Simulation summary

| Crystal | Space group | Case | experimental value | Theory | Remark | Result |
|---|---|---|---|---|---|---|
| Ta5WMn4 | P4/mmm | pressurized to 12 GPa | - | r2SCAN+rVV10 | - | average volume per atom 14 Å³ per atom |
| Mo2SnSe6 | Cm | (001)-plane biaxial strain: -1.6% | - | r2SCAN+D3(BJ) | - | longest Mo bond length in the first coordination shell 2.585 Å; perpendicular strain ε_⊥ along the (001) normal 0.865 % |
| ScPdSn | P-62m | - | - | DFT-HSE06 | - | calculated energy band gap 0.0 eV |
| TlAlPAs | I41md | - | - | DFT-r2SCAN | - | DOS near E_F (about ±0.2 eV) 0.362 states/eV per atom |
| TaIr | P4/nmm | - | - | PET-OMat-S (machine-learned potential) | - | elastic stiffness coefficient c11 213.5 GPa; elastic stiffness coefficient c12 260.4 GPa; elastic stiffness coefficient c13 187.8 GPa; elastic stiffness coefficient c33 280.1 GPa; elastic stiffness coefficient c44 83.59 GPa |
| quartz (silica) | P3_221 | - | - | rev-vdW-DF2 | - | energy per atom referenced to the P3121 structure 0.00 meV/atom |
| Mg3STe2 | P3m1 | - | - | DFT-HSE06 | - | formation energy from the elements -1.2 eV/atom |
| TaCu6Al5 | Cmmm | - | - | WC | - | DOS near E_F (about ±0.4 eV) 0.393 states/eV per atom |
| tin sesquiselenide | R-3m | - | - | r2SCAN+rVV10 | - | DOS near E_F (about ±0.2 eV) 0.153 states/eV per atom; Hill shear modulus 17.68 GPa; Young's modulus (Voigt–Reuss–Hill average) 44.63 GPa; elastic stiffness coefficient c11 92.82 GPa; elastic stiffness coefficient c12 33.36 GPa; elastic stiffness coefficient c13 13.18 GPa |
| BaSr5O6 | C2/m | - | - | MS2 | doubtful: it includes the strain energy of another functional's geometry | formation energy from the elements -2.8 eV/atom |
| MnCo7 | Im-3m | - | - | PET-OMat-S (machine-learned potential) | - | compression modulus 159 GPa |
| Ce2CN2O2 | P-3m1 | - | - | TASK | - | DOS near E_F (about ±0.2 eV) 0.360 states/eV per atom; DOS spin polarization near E_F 100 %; largest single-site spin moment (m_max) 0.969 μB |
| In4Ga3AlAs8 | P-4m2 | - | - | DFT-HSE06 | - | lattice parameter along the a axis 4.162 Å; length of lattice vector c 23.66 Å; theoretical density 5.245 g/cc; mean nearest-neighbor separation 2.521 Å; minimum first-shell distance around In 2.620 Å; longest In bond length in the first coordination shell 2.623 Å |
| LaTlSeTe | R3m | - | - | AM05 | - | CBM effective mass 0.91 m0 |
| Ti3Rh6Fe2Ir | C2/m | - | - | DFT-PBEsol | - | net spin moment 0.4 μ_B/atom |
| Pt4Ag2InGa | P4/mmm | - | - | vdW-DF2 | - | DOS near E_F (about ±0.4 eV) 0.284 states/eV per atom |
| Sr2MgH6 | P-3m1 | - | - | DFT-r2SCAN | doubtful | CBM effective mass 0.42 m0 |
| Ca6SO2Br6 | P-31m | on the lattice of Ca6SO2Cl6 | - | SevenNet-l3i5+D3(BJ) (machine-learned potential) | - | Hill shear modulus 23.28 GPa; Young's modulus (Voigt–Reuss–Hill average) 61.71 GPa; elastic stiffness coefficient c11 89.03 GPa; elastic stiffness coefficient c12 45.80 GPa; elastic stiffness coefficient c13 42.73 GPa; elastic stiffness coefficient c33 89.01 GPa |
| YTaN2O | P4mm | pressurized to 10 GPa | - | MACE-MPA-0 (machine-learned potential) | - | elastic stiffness coefficient c44 27.83 GPa; Poisson's ratio from the Hill-averaged bulk and shear moduli 0.364; longitudinal sound speed in the polycrystalline material 5.191 km/s; polycrystalline transverse sound velocity 2.403 km/s; Debye temperature from elastic constants 343.0 K |
| PdCu2Zn2 | R-3m | - | - | DFT-HSE06 | - | DOS near E_F (about ±0.2 eV) 0.180 states/eV per atom |
| MgZn3Hg2Te6 | C2 | -1.6% biaxial strain in the (001) plane | - | DFT-r2SCAN | - | average volume per atom 31 Å³ per atom |
| Ba3Nb2SnO9 | P-3m1 | (10-10)-plane biaxial strain: -2% | - | DFT-PBEsol | - | DOS near E_F (about ±0.4 eV) 0.272 states/eV per atom; elastic strain energy 11.30 meV/atom; average in-plane stress (σ_xx + σ_yy)/2 (tensile > 0) -6.489 GPa |
| Mn3Ge | Pm-3m | - | Mn3Ge (D0_22, I4/mmm): saturation moment per atom = 0.23 μB (298 K, composition Mn3.4Ge) | DFT-r2SCAN | - | net spin moment 2.3 μ_B/atom |
| BaSn | Cmcm | - | - | TPSS | - | ⟨v_F⟩ 3.253 10⁵ m/s |